Calculated properties

compound, case, functional, remark, adsorption energy of the reacted state relative to the gas-phase molecule (negative if exothermic) [eV]
clean Si-Co-Si trilayer-terminated CoSi2(111) with adsorbed Co2(CO)8, "coverage 0.91 per nm², reacted: split into 2 × CoC4O4 (on Co and Si), 1 Co-Co bond opened", vdW-DF2, not checked against measurements; other products may be lower, -0.93
"SnCl4 adsorbed on bare Si(100), with buckled dimers (p(2×2))", "coverage 0.85 per nm², reacted: split into SnCl2 (on Si) and 2 × Cl (on Si), 2 Sn-Cl bonds opened", RPBE-D3//r²SCAN+rVV10, the same calculation in r2SCAN+rVV10 missed its lab check; other products may be lower, -4.91
"atomic F adsorbed on hydroxylated α-Al2O3(0001), with 15.3 bridging OH per nm²", "coverage 0.73 per nm², reacted: HF (with H from the surface, unbound)", RPBE-D3//r²SCAN+rVV10, not checked against measurements; other products may be lower, -1.87
SiH4 precursor or reactant on an unpassivated monoclinic HfO2(-111) surface, "coverage 0.76 per nm², reacted: split into SiH3 (on O) and H (on Hf), 1 Si-H bond opened", RPBE-D3//r²SCAN+rVV10, not checked against measurements; other products may be lower, -0.53
hexafluoroacetylacetone (enol) adsorbed on bare bixbyite Y2O3(111), "coverage 0.52 per nm², reacted: split into C5HO2F6 (on Y) and H (on O), 1 O-H bond opened", ωB97M-V//r²SCAN+rVV10, not checked against measurements; other products may be lower, -4.12
C2H2 adsorbed on α-cristobalite SiO2(101) with 2.4 OSiMe3 and 2.4 OH per nm², "coverage 0.61 per nm², reacted: C3H5 (with CH3 from the surface, on Si)", HSE06-D3//r²SCAN+rVV10, not checked against measurements; one of several forms of this termination; other products may be lower, -2.12
"WOCl4 on unpassivated, bare Ir(111)", "coverage 0.98 per nm², reacted: split into WOCl3 (on Ir) and Cl (on Ir), 1 W-Cl bond opened", r²SCAN+rVV10, this method missed its lab check; other products may be lower, -3.27
SiF4 adsorbed on bare AlN(10-10), "coverage 1.08 per nm², reacted: split into SiF3 (on Al and N) and F (on Al), 1 Si-F bond opened", rev-vdW-DF2//r²SCAN+rVV10, not checked against measurements; other products may be lower, -3.37
"SiBr4 on unpassivated, bare Rh(111)", "coverage 1.01 per nm², reacted: split into SiBr (on Rh) and 3 × Br (on Rh), 3 Br-Si bonds opened", vdW-DF2, the same calculation in r2SCAN+rVV10 missed its lab check; other products may be lower, -3.38
Hf(NMe2)4 adsorbed on β-Si3N4(0001) with 6.0 OH and 6.0 NH per nm², "coverage 0.67 per nm², reacted: HfC8H25N4 (with H from the surface, on O)", r²SCAN+rVV10, "not checked against measurements; the surface is metastable, as it has a lower form; other products may be lower", -2.04
"NEt3 adsorbed on hydroxylated anatase TiO2(001), with 4.7 terminal OH per nm²", "coverage 0.78 per nm², reacted: C6H16N (with H from the surface, unbound)", ωB97M-V//r²SCAN+rVV10, not checked against measurements; the real surface's reconstruction is left out; other products may be lower, -1.35
"O3 on unpassivated, bare W(110)", "coverage 0.88 per nm², reacted: split into 3 × O (on W), 2 O-O bonds opened", rev-vdW-DF2, the same calculation in r2SCAN+rVV10 missed its lab check, -14.26